Computed values

At the hybrid DFT (HSE06) level, a complex of a silicon dopant on an arsenic site and a silicon dopant on an arsenic site in GaAs (ground-state structure at each charge state q) shows a lowest principal value of the elastic dipole (positive if it expands the crystal) (charge 0) of -9.5 eV, a middle principal value of the elastic dipole (positive if it expands the crystal) (charge 0) of 3.1 eV and a highest principal value of the elastic dipole (positive if it expands the crystal) (charge 0) of 4.3 eV. At the hybrid DFT (HSE06) level, a complex of a germanium dopant on a silicon site and the lithium interstitial in quartz (SiO<sub>2</sub>) (P3<sub>2</sub>21) (ground-state structure at each charge state q) (remark: not checked against measurements) shows a lowest principal value of the elastic dipole (positive if it expands the crystal) (charge -1, Fermi level at the valence band top) of -0.4 eV, a middle principal value of the elastic dipole (positive if it expands the crystal) (charge -1, Fermi level at the valence band top) of 6.5 eV and a highest principal value of the elastic dipole (positive if it expands the crystal) (charge -1, Fermi level at the valence band top) of 14.2 eV. At the hybrid DFT (HSE06) level, a complex of a nitrogen dopant on an oxygen site and a vacant oxygen site in bixbyite Sc<sub>2</sub>O<sub>3</sub> (ground-state structure at each charge state q) (remark: not checked against measurements) shows a lowest principal value of the elastic dipole (positive if it expands the crystal) (charge +1, Fermi level at the valence band top) of 0.1 eV, a middle principal value of the elastic dipole (positive if it expands the crystal) (charge +1, Fermi level at the valence band top) of 6.0 eV and a highest principal value of the elastic dipole (positive if it expands the crystal) (charge +1, Fermi level at the valence band top) of 6.8 eV. At the DD-r2SCAN level, a complex of a scandium dopant on a hafnium site and a tungsten dopant on a hafnium site in monoclinic HfO<sub>2</sub> (P2<sub>1</sub>/c) (ground-state structure at each charge state q) (remark: not checked against measurements) shows a lowest principal value of the elastic dipole (positive if it expands the crystal) (charge +1, Fermi level at the valence band top) of -11.4 eV, a middle principal value of the elastic dipole (positive if it expands the crystal) (charge +1, Fermi level at the valence band top) of -7.9 eV and a highest principal value of the elastic dipole (positive if it expands the crystal) (charge +1, Fermi level at the valence band top) of -5.5 eV. According to hybrid DFT (HSE06), a complex of a fluorine dopant on an oxygen site and a titanium dopant on a hafnium site in zircon-type HfSiO<sub>4</sub> (ground-state structure at each charge state q) (remark: the supercell may bias an open shell's anisotropy; not checked against measurements) has a lowest principal value of the elastic dipole (positive if it expands the crystal) (charge -1, Fermi level at the valence band top) of 5.6 eV, a middle principal value of the elastic dipole (positive if it expands the crystal) (charge -1, Fermi level at the valence band top) of 8.0 eV and a highest principal value of the elastic dipole (positive if it expands the crystal) (charge -1, Fermi level at the valence band top) of 12.7 eV. At the DFT (r2SCAN) level, Te on P's site next to a vacancy of P in zinc-blende GaP (F-43m) (in its lowest form at each charge) (remark: not checked against measurements) shows a lowest principal value of the elastic dipole (positive if it expands the crystal) (charge +2, Fermi level at the valence band top) of 0.2 eV, a middle principal value of the elastic dipole (positive if it expands the crystal) (charge +2, Fermi level at the valence band top) of 9.4 eV and a highest principal value of the elastic dipole (positive if it expands the crystal) (charge +2, Fermi level at the valence band top) of 10.2 eV. According to DD-r2SCAN, a complex of a magnesium dopant on a silicon site and a phosphorus dopant on a silicon site in 4H-SiC (P6<sub>3</sub>mc) (ground-state structure at each charge state q) (remark: not checked against measurements) has a lowest principal value of the elastic dipole (positive if it expands the crystal) (charge -1, Fermi level at the valence band top) of 5.6 eV, a middle principal value of the elastic dipole (positive if it expands the crystal) (charge -1, Fermi level at the valence band top) of 7.9 eV and a highest principal value of the elastic dipole (positive if it expands the crystal) (charge -1, Fermi level at the valence band top) of 8.2 eV. At the hybrid DFT (HSE06) level, Hf on La's site next to N on O's site in hexagonal La2O3 (P-3m1) (in its lowest form at each charge) (remark: the supercell may bias an open shell's anisotropy; not checked against measurements) shows a lowest principal value of the elastic dipole (positive if it expands the crystal) (charge +3, Fermi level at the valence band top) of 1.6 eV, a middle principal value of the elastic dipole (positive if it expands the crystal) (charge +3, Fermi level at the valence band top) of 3.0 eV and a highest principal value of the elastic dipole (positive if it expands the crystal) (charge +3, Fermi level at the valence band top) of 4.4 eV. At the HSEsol level, a complex of a fluorine dopant on an oxygen site and a strontium dopant on a lanthanum site in rhombohedral LaAlO<sub>3</sub> (ground-state structure at each charge state q) (remark: rough, as the host's stress is far from linear; the supercell may bias an open shell's anisotropy; depends on the cell's size; not checked against measurements) shows a lowest principal value of the elastic dipole (positive if it expands the crystal) (charge +1, Fermi level at the valence band top) of -10.5 eV, a middle principal value of the elastic dipole (positive if it expands the crystal) (charge +1, Fermi level at the valence band top) of -0.2 eV and a highest principal value of the elastic dipole (positive if it expands the crystal) (charge +1, Fermi level at the valence band top) of 15.5 eV. At the hybrid DFT (HSE06) level, a complex of a magnesium dopant on a hafnium site and an yttrium dopant on a zirconium site in ordered Hf<sub>0.5</sub>Zr<sub>0.5</sub>O<sub>2</sub> (Pc) (chemically ordered alloy, most stable configuration at every charge state) (remark: the pair may not be bound; not checked against measurements) shows a lowest principal value of the elastic dipole (positive if it expands the crystal) (charge -3, Fermi level at the valence band top) of 6.1 eV, a middle principal value of the elastic dipole (positive if it expands the crystal) (charge -3, Fermi level at the valence band top) of 16.4 eV and a highest principal value of the elastic dipole (positive if it expands the crystal) (charge -3, Fermi level at the valence band top) of 18.9 eV. According to hybrid DFT (HSE06), a complex of a germanium dopant on an aluminum site and a titanium dopant on an aluminum site in AlN (ground-state structure at each charge state q) (remark: not checked against measurements) has a lowest principal value of the elastic dipole (positive if it expands the crystal) (charge -1, Fermi level at the valence band top) of 6.8 eV, a middle principal value of the elastic dipole (positive if it expands the crystal) (charge -1, Fermi level at the valence band top) of 17.5 eV and a highest principal value of the elastic dipole (positive if it expands the crystal) (charge -1, Fermi level at the valence band top) of 21.4 eV. According to DD-r2SCAN, a complex of a carbon dopant on an oxygen site and a magnesium dopant on an aluminum site in alpha-Al<sub>2</sub>O<sub>3</sub> (ground-state structure at each charge state q) (remark: the supercell may bias an open shell's anisotropy; not checked against measurements) has a lowest principal value of the elastic dipole (positive if it expands the crystal) (charge 0) of 8.1 eV, a middle principal value of the elastic dipole (positive if it expands the crystal) (charge 0) of 14.8 eV and a highest principal value of the elastic dipole (positive if it expands the crystal) (charge 0) of 25.3 eV. According to DD-r2SCAN, a complex of a boron dopant on a gallium site and a vacant gallium site in GaN (ground-state structure at each charge state q) (remark: not checked against measurements) has a lowest principal value of the elastic dipole (positive if it expands the crystal) (charge -1, Fermi level at the valence band top) of -16.4 eV, a middle principal value of the elastic dipole (positive if it expands the crystal) (charge -1, Fermi level at the valence band top) of -11.6 eV and a highest principal value of the elastic dipole (positive if it expands the crystal) (charge -1, Fermi level at the valence band top) of -9.8 eV.